Calculated properties

1. ordered MgS$_{0.5}$Se$_{0.5}$ [P$\bar{4}$m2], As substitutional on Se, on 1 of 8 sublattice sites: PET-OMat-S (machine-learned potential) substitution energy E$_{sub}$ 2.7 eV
2. SnSSe [P3m1], P substituting for Se (site 2 of 3), 1 in 12: PBE+D3(BJ) substitution energy E$_{sub}$ 1.7 eV
3. MgSiN$_2$ [P3m1], S substitutional on N (3-fold site), on 1 of 18 sublattice sites: MACE-MPA-0 (machine-learned potential) substitution energy E$_{sub}$ 0.9 eV
4. Cu$_2$O [Pn$\bar{3}$m], H substitutional on O, on 1 of 8 sublattice sites: SevenNet-l3i5 (machine-learned potential) substitution energy E$_{sub}$ 2.5 eV
5. HgMgSeTe [R3m], Sb substitutional on Se, on 1 of 7 sublattice sites: PW91 (remark: doubtful: it includes the strain energy of another functional's geometry) substitution energy E$_{sub}$ 2.4 eV
6. MnCaLi$_3$N$_3$ [R$\bar{3}$], Sb substitutional on Ca, on 1 of 4 sublattice sites: DFT (PBEsol) (remark: doubtful: it includes the strain energy of another functional's geometry) substitution energy E$_{sub}$ 4.4 eV
7. Ta$_2$HfC$_3$ [Immm], Si substitutional on C (site 1 of 2), biaxial ε$_∥$ = -1.5% in (001) ({110} in cubic indices), 1/15 substitution: DFT (PBEsol) (remark: doubtful: it includes the strain energy of another functional's geometry) substitution energy E$_{sub}$ 4.3 eV
8. PbSe [Cmcm], Sb substitutional on Se, on 1 of 12 sublattice sites: rev-vdW-DF2 substitution energy E$_{sub}$ 1.9 eV
9. Ag3As [P63cm], Se substituting for As, 1 in 6: PET-OMat-S (machine-learned potential) substitution energy E$_{sub}$ -0.2 eV
10. Ta$_3$Hf$_3$BC$_5$ [P1], N substitutional on C (site 1 of 5), on 1 of 15 sublattice sites: r2SCAN meta-GGA (remark: doubtful: it includes the strain energy of another functional's geometry) substitution energy E$_{sub}$ -1.2 eV
11. A15 Mo3Ga [Pm-3n], Zn substituting for Ga, 1 in 8: PET-MAD-S 1.6 (machine-learned potential) substitution energy E$_{sub}$ 0.6 eV
12. GaAl$_2$BNP$_3$ [Amm2], C substitutional on N, on 1 of 4 sublattice sites: DFT (PBE) (remark: doubtful: it includes the strain energy of another functional's geometry) substitution energy E$_{sub}$ 2.3 eV
13. InCu$_2$ScO$_4$ [P$\bar{3}$m1], Cd substitutional on In, -1% biaxial strain in the (0001) plane, 1/4 doping: DFT (PBEsol) substitution energy E$_{sub}$ 1.9 eV
14. ordered Ga$_{0.5}$Al$_{0.5}$Bi [P$\bar{4}$m2], Sn substitutional on Ga, on 1 of 8 sublattice sites: DFT (PBEsol) (remark: doubtful) substitution energy E$_{sub}$ 0.2 eV
15. ZrGeTe [P4/nmm], P substitutional on Te, on 1 of 8 sublattice sites: DFT-LDA substitution energy E$_{sub}$ 0.2 eV
16. ordered NbAs$_{0.25}$P$_{0.75}$ [Cc], S substitutional on P (site 2 of 3), on 1 of 12 sublattice sites: PET-OMat-S (machine-learned potential) substitution energy E$_{sub}$ -0.2 eV
17. CaRh2 [Fd-3m], Ni substituting for Rh, 1 in 16: DFT (PBE) substitution energy E$_{sub}$ 0.1 eV
18. HfZrGe2O8 [C2], Sb substituting for Ge (site 2 of 2), 1 in 4: r2SCAN meta-GGA substitution energy E$_{sub}$ 2.9 eV
19. MoWSe$_2$Te$_2$ [P3m1], Sb substitutional on W, +2.25% biaxial strain in the (0001) plane, 1/4 doping: rev-vdW-DF2 substitution energy E$_{sub}$ 3.3 eV
20. tetragonal ZrOS [P4/nmm], Sc substitutional on Zr, on 1 of 8 sublattice sites: r²SCAN+D3(BJ) substitution energy E$_{sub}$ 1.2 eV
21. Co2NiAl [I4/mmm], Pd substituting for Ni, 1 in 8: DFT (PBEsol) substitution energy E$_{sub}$ 0.1 eV
22. Ti$_2$LiO$_4$ [I4$_1$/amd], Na substitutional on Li, on 1 of 4 sublattice sites: MS2 (remark: doubtful: it includes the strain energy of another functional's geometry) substitution energy E$_{sub}$ 0.9 eV
23. V$_2$CN [P4/mmm], W substitutional on vanadium (next to 4 C and 2 N), on 1 of 16 sublattice sites: r2SCAN meta-GGA (remark: doubtful) substitution energy E$_{sub}$ 1.8 eV
24. AlLiS$_2$ [P3m1], Sn substitutional on Al, on 1 of 9 sublattice sites: r2SCAN meta-GGA (remark: doubtful: it includes the strain energy of another functional's geometry) substitution energy E$_{sub}$ 2.5 eV